CH₂CHC/Ru(0001) adsorption system by rev-vdW-DF2 → shortest bond from adsorbate C to surface Ru 2.00 Å, longest C-C bond length within the adsorbate 1.45 Å, longest C-H bond length within the adsorbate 1.14 Å